Computed values

| Compound | System | Theory | Remark | E_seg at the most stable segregation site, relative to a substitutional site in bulk CuAl2 (negative if bound) [eV] |
|---|---|---|---|---|
| Sn substituting for Cu at the coincidence interface of Al-terminated θ-CuAl2(001) with TiN(001) | one solute atom per 0.72 nm², matched at 1:4 surface cells, rotated by 0°, TiN strained by 0.3% and 0.3% | RPBE | not checked against measurements; an idealized interface, with no sites tried inside the TiN; the solute relaxes over 1 Å off that site | -0.09 |